First-principles data

We ran LAK on r2SCAN geometries on a Ga atom (bonded to 4 O; 3.49 Å from the defect) at an O vacancy holding one H (charge -1; as H on metal; the missing O was bonded to 2 Ga and 1 Zn; nearest metals Ga at 1.8 Å, Ga at 1.9 Å, Zn at 2.4 Å, Zn at 3.1 Å and Zn at 3.3 Å) in reduced-density amorphous InGaZnO4 (ρ = 5.24 g cm⁻³) (remark: such values missed their lab check; a learned potential made the glass; metals trap two of the electrons, and in HSE06 such forms are almost never as stable as charge +1) and found that its ⁷¹Ga quadrupolar coupling constant C_Q is 21.9 MHz.